With DFT-HSE06, we obtain for Ba on Zr's site in monoclinic ZrO2 (space group P21/c) (net spin 1 μB at charge +1 and 0 μB at charge 0) (remark: the same atoms are lower as another defect) a mass-weighted structural difference ΔQ = (Σ mi ΔR_i²)^½ between charge states +1 and 0 of 2.60 amu^½ Å and a max. atomic displacement, +1/0 of 0.34 angstrom.
With harmonic transition-state theory on RPBE//rev-vdW-DF2, we obtain for the ligand-loss step in which adsorbed Al(N(CH3)2)(EtCp) sheds its N(CH3)2 ligand, which stays adsorbed, leaving Al(EtCp)*, on the IrAl(110) surface terminated by both Al and Ir (remark: an adsorbate's ring lies on the surface, and has nearly left its metal; the barrier may be far too high, as the path may not begin at the reactant's lowest pose) a log10 of the forward rate coefficient in s⁻¹ at 200 °C of 3.6, a log10 of the forward rate coefficient in s⁻¹ at 300 °C of 5.3 and a log10 of the forward rate coefficient in s⁻¹ at 400 °C of 6.5.
Calculations on the gas-phase dissociation BMe3(SMe2) → BMe2(SMe2) + CH3 with ωB97M-V//ωB97X-D3(BJ) (remark: not checked against measurements) yield a BDE(0 K) of 3.83 eV.
With TASK on r²SCAN geometries, we obtain for GaN (P63mc) with Hf on 6.25% of the Ga sites (2.7×10²¹ cm⁻³) (periodic array of neutral dopants, at the undoped r2SCAN lattice, no spin-orbit coupling) (remark: the same calculation in HSE06 missed its lab check; the mass is rough, as the band is strongly mixed) a m*_opt (electrons) of 0.689 m0 and an unscreened plasma frequency of 2.34 eV.
Calculations on the reaction HF(g) → F(surface) + 1/2 H2(g) on F-adsorbed Si(111) (θ = 15.6 F/nm², clean starting surface: 2×2 with adatoms and rest atoms) (lateral cell area of 1.53 nm²) with rev-vdW-DF2//r²SCAN+rVV10 (remark: r2SCAN+rVV10 missed its lab check on metals; a rebuilt layer, which a real surface needn't reach) yield a mean reaction energy between zero coverage and this coverage of -1.50 eV.
With r²SCAN with a full core hole, we obtain for an O atom (neighbours Ga at 1.91 Å (which has 4 O), Zn at 1.97 Å (3 O), Zn at 2.15 Å (4 O), In at 2.16 Å (5 O)) in amorphous InGaZnO_x (In/Ga/Zn molar ratio 1/3/2) (no defects, quench #8, broadening = 1 eV, energy calibrated to expt. ZnO peak) (remark: not checked against measurements; a learned potential made the glass) an O K-edge XAS cross section at the maximum of the sole peak of 1.11 Mb.
Calculations on a Mo atom (bonded to 1 C at 1.96 Å, 1 O at 2.22 Å and 6 Mo at 2.58 to 3.31 Å; bonded to the added C; in the electrode's outer plane) at interstitial C (0.3 Å outside the electrode's outer plane) in a stack of Mo(110)–amorphous SiO2–Mo(110) junction with O added at an areal density of 1.8 nm⁻² with r²SCAN ΔSCF (remark: atoms' shifts narrowly missed their lab check; one small model of the interface; the stack has a lower, rebuilt form) yield a Mo 3d5/2 XPS peak position in binding energy (EF = 0, calibrated to one measured peak) of 228.09 eV and a Mo 3d core-level shift relative to the mean binding energy inside the defect-free electrode of 0.02 eV.
With PBEsol on r²SCAN geometries, we obtain for amorphous Al2SiO5 with one added Ni atom (charge state +3, EF at midgap, averaged over the lowest-energy site of each cell) (remark: not checked against measurements; a learned potential made the glass) an incorporation energy with respect to bulk Ni of 5.45 eV and a solution energy relative to a free Ni atom of -0.01 eV.
Calculations on the reaction 1/2 S2(g) → S(surface) on S-adsorbed Al(100) (θ = 12.6 S/nm², initially adsorbate-free surface) (lateral cell area of 1.27 nm²) with r²SCAN+rVV10 (remark: this method missed its lab check; a rebuilt layer, which a real surface needn't reach) yield a mean reaction energy between zero coverage and this coverage of -2.67 eV and a mean energy of reaction for raising the coverage from 9.4 per nm² to this value of -2.80 eV.
Calculations on La on Hf's site next to interstitial H in HfZrO4 (space group Pc) (polar orthorhombic phase, Hf and Zr in alternate (001) planes, charge +1, spin 1/2, about C1 symmetry, nucleus: O with 2 Hf at 2.04 to 2.14 Å and 1 Zr at 2.15 Å, 4.55 Å from the atom with the most spin) with DFT-HSE06 (remark: a lower, rearranged state exists) yield a ¹⁷O HFC principal value Aii (lowest in magnitude) of 0.29 MHz, a ¹⁷O HFC principal value Aii (second largest in magnitude) of 0.38 MHz, a principal component of A(¹⁷O) with the largest absolute value of -10.4 MHz and a core-polarisation term of the isotropic ¹⁷O HFCC of 2.92 MHz.
Calculations on the etch step *InF + F2(g) → *InF-F + F (on 1 P), where F is shared with In (F2 splitting its F-F bond; once the site has reacted with 1 F2) on clean InP(110) surface (lateral cell area of 1.47 nm²) with r²SCAN+rVV10 (remark: not checked against measurements) yield an E_ads before reaction (negative = bound) of -0.24 eV and a reaction energy from the separated reactants to the product of -6.00 eV.
Calculations on thermal ALD of Ni on Ni(111) with an Ni(tmeda)Cl2 half-cycle followed by a CH3OH half-cycle (doses: 10 Pa for 2 s then 100 Pa for 10 s, with 5 s purges, tmeda: tetramethylethylenediamine) with a mean-field microkinetic model on rev-vdW-DF2 (worse than guessing on published processes) (remark: this model missed its lab check; may miss an oxide, with no Hubbard U; the model has no sink for the precursor's carbon, so any that stays limits growth; no growth of Ni; that may be false, as this functional puts deposition too far uphill) yield a net growth per cycle of nickel at a deposition temperature of 100 °C of 0.00 atoms/nm², a net growth per cycle of nickel at a deposition temperature of 200 °C of 0.00 atoms/nm², a net growth per cycle of nickel at a deposition temperature of 300 °C of 0.00 atoms/nm² and a net growth per cycle of nickel at a deposition temperature of 400 °C of 0.042 atoms/nm².